Calculated properties

surface product of Mo(NMe2)4 + O-H* → O-Mo(NMe2)3* + NHMe2 on a-TiO2 with 4.1 OH sites per square nanometer, H2 adsorbed, in-plane cell area 1.46 nm²
functional: r²SCAN+rVV10
remark: one patch of a glass that a learned potential made; the precursor's own reaction is doubtful
shortest distance from the molecule's H to the surface's N: 2.78 Å
net Bader charge of the adsorbed molecule: 0.00 e

pristine TiN(100), H2 adsorbed on a full inhibitor layer of 1,2,4-triazole (bound by triazole → C2H2N3* + ½ H2; 5.6 per nm²), in-plane cell area 1.78 nm²
functional: r²SCAN+rVV10
shortest distance from the molecule's H to the surface's N: 2.80 Å
net Bader charge of the adsorbed molecule: 0.00 e